Computed values

Q: What does r2SCAN+U+rVV10 give for triclinic K<sub>2</sub>MnF<sub>5</sub> (P-1) (remark: the magnetic order is undecided)?
A: The net magnetic moment is 0.50 μB/atom.

Q: What does r2SCAN give for tetragonal ScZnSi (I-4m2) (no spin)?
A: The bulk modulus is 98 GPa.